DFT (LDA) predicts that ScSeCl (Pmmn) (remark: doubtful) has a hole mass (harmonic mean over directions) of 0.512 m_e. DFT-r2SCAN predicts that InAl3Sb4 (P1) has a hole mass (harmonic mean over directions) of 0.180 m_e. mTASK predicts that Sc2BiSbO8 (Immm) has a hole mass (harmonic mean over directions) of 1.706 m_e. DFT-PBEsol gives InAl2P2As (I-4m2) a hole mass (harmonic mean over directions) of 0.246 m_e, a shear modulus (Hill average) of 38.69 GPa, a Young's modulus (Hill average) of 99.07 GPa, an elastic constant C11 of 135.3 GPa and an elastic constant C12 of 33.22 GPa. r²SCAN+D3(BJ) predicts that Hf2TiS3Se3 (R3) has a hole mass (harmonic mean over directions) of 0.269 m_e and a median energy of the optical transitions of 2.872 eV. DFT-r2SCAN predicts that ordered InP0.8Sb0.2 (Cm) (remark: doubtful) has a hole mass (harmonic mean over directions) of 0.118 m_e. r²SCAN+rVV10 gives CsCrTe2 (R-3m) a hole mass (harmonic mean over directions) of 0.419 m_e and a largest spin moment on one atom of 3.416 μB. DFT-r2SCAN predicts that ZnCdHg4Se2Te4 (C2) (remark: doubtful) has a hole mass (harmonic mean over directions) of 1.243 m_e. r²SCAN+D3(BJ) predicts that ordered W0.75Mo0.25S2 (Pm) has a hole mass (harmonic mean over directions) of 0.661 m_e. optPBE-vdW predicts that AgZn2GaSe4 (Fmm2) has a hole mass (harmonic mean over directions) of 0.180 m_e. DFT-r2SCAN gives Fr2Na3LiP2 (Pm) (remark: doubtful) a hole mass (harmonic mean over directions) of 1.175 m_e. EV93 gives GaAl4As4Sb (C2) a hole mass (harmonic mean over directions) of 0.259 m_e. TASK gives WMo2Se4Te2 (Cm) a hole mass (harmonic mean over directions) of 0.935 m_e. DFT-r2SCAN gives Ba2TlPCl2 (P-6m2) (remark: doubtful) a hole mass (harmonic mean over directions) of 4.430 m_e. rVV10 gives WMo2S4Te2 (Cm) a hole mass (harmonic mean over directions) of 1.003 m_e, a shear modulus (Hill average) of 29.38 GPa, a Young's modulus (Hill average) of 73.79 GPa and a Poisson's ratio (Hill average) of 0.256. DFT-r2SCAN gives Ba2AsH (P4/nmm) a hole mass (harmonic mean over directions) of 0.450 m_e. DFT-r2SCAN predicts that Ba4SnF10 (I4/m) (remark: doubtful) has a hole mass (harmonic mean over directions) of 5.551 m_e. DFT-PBEsol gives BaSrPbF6 (Imm2) a hole mass (harmonic mean over directions) of 2.998 m_e, a shear modulus (Hill average) of 26.61 GPa, a Young's modulus (Hill average) of 70.78 GPa, a highest zone-centre vibration of the computed cell of 316.3 cm⁻¹, an energy of mixing from Ba2PbF6 and Sr2PbF6 in the Immm structure of 5.875 meV/atom and a Poisson's ratio (Hill average) of 0.330. r²SCAN+rVV10 gives LaAuO3 (P21/m) a hole mass (harmonic mean over directions) of 1.860 m_e. DFT-r2SCAN predicts that In6Al3GaP4As6 (Pm) has a hole mass (harmonic mean over directions) of 0.170 m_e and an energy of mixing from In3Ga2P2As3 and In3Al2P2As3 in the R3m structure of -1.930 meV/atom. rev-vdW-DF2 gives a two-dimensional (2D) nanosheet of SnO (Pca21) (2L) a hole mass (harmonic mean over directions) of 2.437 m_e. rev-vdW-DF2 gives Al2Ga2TeSeS2 (Cm) a hole mass (harmonic mean over directions) of 0.422 m_e, a median energy of the optical transitions of 4.648 eV and an energy of mixing from Ga4TeSeS2 and Al4TeSeS2 in the Cm structure of -13.15 meV/atom. DFT-PBEsol predicts that TlGa3S4 (I422) (remark: doubtful: the gap is so narrow that the bands may be inverted) has a hole mass (harmonic mean over directions) of 0.529 m_e. DFT-r2SCAN gives Sr5S4Se (C2/m) a hole mass (harmonic mean over directions) of 0.556 m_e.